According to rev-vdW-DF2, Al(CH3)2ClF(ads) → Al(CH3)2Cl(ads) + F(ads) on Al-terminated D023-ZrAl3(110) has a transition-state Al–F bond length for the bond being broken of 2.35 Å, a ν_imag of the transition state (magnitude, slab frozen) of 89 cm⁻¹, a Bader charge on the adsorbate in the transition state (net) of -1.15 e and a ZPE correction to Ea,fwd of -0.03 eV.